First-principles data

crystal  case  method  remark  mean static electronic polarizability volume α′ [Å3]
gaseous ZrCl(OH)2  name: chlorodihydroxozirconium  ωB97M-V without VV10//ωB97X-D3(BJ)  not checked against measurements  10.4
gaseous BCl2(NH3)  name: amminedichloroboron  ωB97M-V without VV10//ωB97X-D3(BJ)  not checked against measurements  9.51
gaseous SiF2(OH)  name: difluoro(hydroxo)silicon  ωB97M-V without VV10//ωB97X-D3(BJ)  not checked against measurements  4.76
gaseous ZnEt2(AsH3)  name: (arsine)diethylzinc  ωB97M-V without VV10//ωB97X-D3(BJ)  not checked against measurements  16.9
gaseous PtCl(CO)2  name: dicarbonylchloroplatinum  ωB97M-V without VV10//ωB97X-D3(BJ)  not checked against measurements  12.0
gaseous Ru(chd)(CO)2  name: dicarbonyl(1,3-cyclohexadiene)ruthenium  ωB97M-V without VV10//ωB97X-D3(BJ)  not checked against measurements  19.5
gaseous ZrCl2(OMe)  name: dichloro(methoxo)zirconium  ωB97M-V without VV10//ωB97X-D3(BJ)  not checked against measurements  13.7
gaseous RuO  name: ruthenium monoxide  ωB97M-V without VV10//ωB97X-D3(BJ)  not checked against measurements  7.04
gaseous PMe2(NCO)  name: (isocyanato)dimethylphosphine  ωB97M-V without VV10//ωB97X-D3(BJ)  not checked against measurements  11.2
gaseous Mo(iPrCp)2H  name: hydridobis(isopropylcyclopentadienyl)molybdenum  ωB97M-V without VV10//ωB97X-D3(BJ)  not checked against measurements  31.4
gaseous PH(NHMe)2  name: bis(methylamino)phosphine  ωB97M-V without VV10//ωB97X-D3(BJ)  not checked against measurements  10.5
gaseous SiF(NMe2)2  name: bis(dimethylamido)fluorosilicon  ωB97M-V without VV10//ωB97X-D3(BJ)  not checked against measurements  14.8
gaseous GeMe2I2  name: diiododimethylgermane  ωB97M-V without VV10//ωB97X-D3(BJ)  not checked against measurements  19.0
gaseous BiH2  name: bismuth dihydride  ωB97M-V without VV10//ωB97X-D3(BJ)  not checked against measurements  7.54
gaseous TeF2  name: tellurium difluoride  ωB97M-V without VV10//ωB97X-D3(BJ)  not checked against measurements  5.70
gaseous SnCl2I  name: dichloroiodotin  ωB97M-V without VV10//ωB97X-D3(BJ)  not checked against measurements  16.1
gaseous Si(CH2SiMe3)(OMe)3  name: trimethoxy(trimethylsilylmethyl)silane  ωB97M-V without VV10//ωB97X-D3(BJ)  not checked against measurements  21.7
gaseous OPh  name: phenoxyl radical  ωB97M-V without VV10//ωB97X-D3(BJ)  not checked against measurements  11.1
gaseous TeS  name: tellurium monosulfide  ωB97M-V without VV10//ωB97X-D3(BJ)  not checked against measurements  9.21
gaseous GaH(OMe)2  name: hydridodimethoxogallium  ωB97M-V without VV10//ωB97X-D3(BJ)  not checked against measurements  9.23
gaseous HfCl4(NHMe2)  name: tetrachloro(dimethylamine)hafnium  ωB97M-V without VV10//ωB97X-D3(BJ)  not checked against measurements  19.2
gaseous CrO2Me2  name: dimethyldioxochromium  ωB97M-V without VV10//ωB97X-D3(BJ)  not checked against measurements  10.2
gaseous HfCl(NH2)  name: amidochlorohafnium  ωB97M-V without VV10//ωB97X-D3(BJ)  not checked against measurements; the spin-orbit correction may lower a closed shell slightly too much  13.5
gaseous Ga(CH2tBu)Cl2  name: dichloro(neopentyl)gallium  ωB97M-V without VV10//ωB97X-D3(BJ)  not checked against measurements  17.6